First-principles data

With r2SCAN, we obtain for La2Pd2PSbO2 in P4mm, tetragonal (in the La2Pd2PAsO2 lattice) a lowest q = 0 optical phonon frequency ν_opt (minus sign if imaginary) of 58.86 cm^-1.

Calculations on Cs4H4TeS3 in Cm, monoclinic with PBEsol yield a calculated band gap of 1.3 eV.

Calculations on CsCdSb in P63/mmc, hexagonal with PBEsol yield a VRH shear modulus G of 14.34 GPa, an aggregate Young's modulus Y (VRH) of 35.61 GPa, an elastic constant C11 of 61.78 GPa, an elastic constant C12 of 24.78 GPa, an elastic constant C13 of 7.54 GPa and an elastic constant C33 of 27.35 GPa.

Calculations on EuFeCoP2 in I-4m2, tetragonal with r2SCAN yield a DOS near EF (about ±0.2 eV) of 0.524 states/eV per atom, a near-EF spin polarization of 23.98 % and a largest single-site spin moment (m_max) of 6.833 μB.

Calculations on OsGaAl in I4mm, tetragonal with MN12-SX yield a calculated Eg^dir of 2.096 eV.

With PBEsol, we obtain for HfPdCuIn in F-43m, cubic a compression modulus of 151 GPa.

Calculations on Na2TiO3 in Imm2, orthorhombic with PBEsol yield a VRH shear modulus G of 43.56 GPa, an aggregate Young's modulus Y (VRH) of 107.1 GPa, a Hill-averaged Poisson ratio of 0.230, a longitudinal wave velocity of the polycrystalline aggregate of 6.112 km/s and an isotropic aggregate VS of 3.620 km/s.

Experiment gives Cu2S (γ) a smallest direct gap of 1.7 eV (film, 300 K, transmission and reflection). With HSE06+D3(BJ), we obtain for Cu2S (copper(I) sulfide) in C2/m, monoclinic a calculated Eg^dir of 0.645 eV.

With vdW-DF3-opt1, we obtain for Mg2Hg2Se3Te in P3m1, trigonal an atomic volume of 29 Å³/atom.

With PBEsol+DMFT, we obtain for Na2Pd3 in C2/m, monoclinic a maximum PM-phase persistent d-shell moment of 0.043 μB, a largest instantaneous d-shell magnetic moment of 0.567 μB and a QP mass enhancement of 1.062.

With PBEsol, we obtain for Li5CdCu4 in Cmmm (remark: without LO-TO splitting) a highest-frequency Γ mode without LO–TO splitting of 443 cm^-1.

With HSE06, we obtain for FeNi2S4 in C2/m, monoclinic (remark: doubtful) a largest single-site spin moment (m_max) of 3.715 μB.